{"compound": "SiSn", "space_group": "R3m", "system": "-2% biaxial strain in the (0001) plane", "method": "SCAN", "orientationally averaged effective hole mass (harmonic average) [m₀]": 0.143}
{"compound": "MnPbSr2O6", "space_group": "#164", "method": "GGA-PBEsol", "remark": "not the ground state", "orientationally averaged effective hole mass (harmonic average) [m₀]": 2.683, "Hill shear modulus [GPa]": 29.77, "isotropic Young's modulus in the Voigt–Reuss–Hill (VRH) scheme [GPa]": 77.13, "C11 [GPa]": 111.9, "C12 [GPa]": 33.97, "C13 [GPa]": 19.18}
{"compound": "Al2Ga4P3As3", "space_group": "P1", "method": "GGA-PBEsol", "orientationally averaged effective hole mass (harmonic average) [m₀]": 0.192}
{"compound": "ordered Cs0.5Rb0.5Cl", "space_group": "#123", "system": "+2% equibiaxial strain in (001), other strain components zero", "method": "RPBE", "remark": "doubtful", "orientationally averaged effective hole mass (harmonic average) [m₀]": 1.857}
{"compound": "Se5S", "space_group": "#1", "method": "LDA", "orientationally averaged effective hole mass (harmonic average) [m₀]": 0.192}
{"compound": "GaAl4BN6", "space_group": "Cm", "method": "PBE+D3", "orientationally averaged effective hole mass (harmonic average) [m₀]": 0.789}
{"compound": "NaCs3H4", "space_group": "Pmmm", "method": "r²SCAN", "remark": "doubtful", "orientationally averaged effective hole mass (harmonic average) [m₀]": 0.668}
{"compound": "pyrite-type MgTe2", "system": "+3% (111) biaxial strain", "method": "LDA", "remark": "doubtful", "orientationally averaged effective hole mass (harmonic average) [m₀]": 0.451}
{"compound": "ordered Hf0.25Zr0.5Ti0.25O2", "space_group": "#121", "system": "uniaxially strained by +1.5% along [110], zero transverse strain", "method": "r²SCAN", "orientationally averaged effective hole mass (harmonic average) [m₀]": 1.735, "energy relative to the unstrained structure [meV/atom]": 1.886, "uniaxial stress (+ tensile, − compressive) [GPa]": 4.219}
{"compound": "Li8Te3O", "space_group": "#221", "method": "revPBE", "orientationally averaged effective hole mass (harmonic average) [m₀]": 0.643}
{"compound": "CdSnS2", "space_group": "#187", "method": "rev-vdW-DF2", "orientationally averaged effective hole mass (harmonic average) [m₀]": 0.868}
{"compound": "ordered AlP0.375As0.625", "space_group": "#3", "method": "LAK", "orientationally averaged effective hole mass (harmonic average) [m₀]": 0.331}
{"compound": "HfF2I2", "space_group": "#65", "system": "pressure: 1.5 GPa", "method": "vdW-DF-C09", "orientationally averaged effective hole mass (harmonic average) [m₀]": 0.624}
{"compound": "α-AlLiO2", "system": "pressure: 6 GPa", "method": "PBE+D3", "orientationally averaged effective hole mass (harmonic average) [m₀]": 1.696}
{"compound": "Li2TaNbO6", "space_group": "C2", "system": "+1% uniaxial strain along [001], other dimensions held", "method": "GGA-PBE", "orientationally averaged effective hole mass (harmonic average) [m₀]": 1.557}
{"compound": "ordered AlP0.8As0.2", "space_group": "#8", "method": "AM05", "orientationally averaged effective hole mass (harmonic average) [m₀]": 0.355}
{"compound": "ordered In0.75Ga0.25Se0.5S0.5", "space_group": "#156", "system": "+1.5% (0001) biaxial strain", "method": "PBE+D3(BJ)", "orientationally averaged effective hole mass (harmonic average) [m₀]": 0.328, "energy relative to the unstrained structure [meV/atom]": 2.813, "mean in-plane stress σ_∥ (positive = tensile) [GPa]": 1.188}
{"compound": "BiZrBaNaO6", "space_group": "#129", "system": "uniaxially strained by -1% along [110]", "method": "r²SCAN", "remark": "doubtful", "orientationally averaged effective hole mass (harmonic average) [m₀]": 1.433}
{"compound": "Ge4SSe3", "space_group": "Pm", "method": "GGA-PBE", "remark": "doubtful", "orientationally averaged effective hole mass (harmonic average) [m₀]": 0.596}
{"compound": "YB3O6", "space_group": "Ibam", "system": "-2.4% biaxial strain in the (100) plane", "method": "GGA-PBEsol", "orientationally averaged effective hole mass (harmonic average) [m₀]": 2.916, "energy relative to the unstrained structure [meV/atom]": 15.18, "mean in-plane stress σ_∥ (positive = tensile) [GPa]": -10.88}
{"compound": "ordered Sn0.5Ge0.5Se0.25Te0.75", "space_group": "#8", "system": "uniaxially strained by +1.6% along [001], zero transverse strain", "method": "r²SCAN", "orientationally averaged effective hole mass (harmonic average) [m₀]": 0.201}
{"compound": "ordered AlP0.6As0.4", "space_group": "#160", "system": "+4.5% equibiaxial strain in (0001), other strain components zero", "method": "GGA-PBEsol", "orientationally averaged effective hole mass (harmonic average) [m₀]": 0.271, "energy relative to the unstrained structure [meV/atom]": 48.31, "mean in-plane stress σ_∥ (positive = tensile) [GPa]": 7.341}
{"compound": "h-BN", "space_group": "P63/mmc", "system": "+0.75% uniaxial strain along [1-100]", "method": "GFN1-xTB (tight binding)", "remark": "doubtful", "orientationally averaged effective hole mass (harmonic average) [m₀]": 1.257}
{"compound": "baddeleyite (ZrO2)", "system": "-3% (001) biaxial strain", "method": "LDA", "remark": "doubtful", "orientationally averaged effective hole mass (harmonic average) [m₀]": 2.075}
{"compound": "AlScO3", "space_group": "#140", "method": "GGA-PBEsol", "remark": "doubtful", "orientationally averaged effective hole mass (harmonic average) [m₀]": 1.091}
{"compound": "In2GaAlO6", "space_group": "R3", "system": "-1% uniaxial strain along [0001]", "method": "revPBE", "orientationally averaged effective hole mass (harmonic average) [m₀]": 1.769}
{"compound": "MoAsF", "space_group": "#160", "method": "LDA", "remark": "doubtful", "orientationally averaged effective hole mass (harmonic average) [m₀]": 1.713}
{"compound": "Cu3TeS3Cl", "space_group": "#160", "system": "+2% (0001) biaxial strain", "method": "r²SCAN", "remark": "doubtful", "orientationally averaged effective hole mass (harmonic average) [m₀]": 0.662}
{"compound": "SnZnCdO4", "space_group": "#74", "method": "WC", "remark": "doubtful", "orientationally averaged effective hole mass (harmonic average) [m₀]": 1.908}
{"compound": "tetragonal TiPbO3", "system": "+1% (110) biaxial strain", "method": "optB88-vdW", "orientationally averaged effective hole mass (harmonic average) [m₀]": 0.528, "energy relative to the unstrained structure [meV/atom]": 1.277, "mean in-plane stress σ_∥ (positive = tensile) [GPa]": 1.823}
{"compound": "SnSi3O8", "space_group": "Immm", "method": "GGA-PBE", "orientationally averaged effective hole mass (harmonic average) [m₀]": 1.397, "Hill shear modulus [GPa]": 141.9, "isotropic Young's modulus in the Voigt–Reuss–Hill (VRH) scheme [GPa]": 353.8}
{"compound": "AsTaO4", "space_group": "#65", "system": "pressure: 1.5 GPa", "method": "GLLB-SC", "orientationally averaged effective hole mass (harmonic average) [m₀]": 1.686}